Calculated properties

C6H4N2O7U (P212121) | r2SCAN+rVV10 | net magnetic moment μ 0.00 μB per atom
MoBaF5 (C2/c) | r2SCAN+U | net magnetic moment μ 0.00 μB per atom
OsRuBa2O6 (R-3m) | DFT (r2SCAN) | net magnetic moment μ 0.00 μB per atom
Eu2(C2O4)(HPO3)2·4H2O (P-1) | DFT (r2SCAN) | net magnetic moment μ 0.20 μB per atom